Fr5Br2I3 [C2/m]
functional: PET-MAD-S 1.6+D3(BJ) (machine-learned potential)
E$_f$: -1.92 eV per atom

monoclinic Ag1 Cr1 P2 S6 [No. 13], atomically thin sheet, number of layers: 2
functional: r²SCAN
remark: not the ground state
highest spin magnetic moment among all atomic sites: 2.888 μ_B

monoclinic Ag1 F11 Fe1 Zr2 [No. 12], Ta on the Zr site, on 1 of 4 sublattice sites
functional: r2SCAN+rVV10
theoretical widest band gap in the vicinity of the Fermi level: 1.677 eV
theoretical ε(lowest unoccupied) − ε(highest occupied): 0.371 eV

orthorhombic In1 S2 Se2 Ta2 [No. 44]
functional: PBEsol
average volume per atom: 22.1 Å³ per atom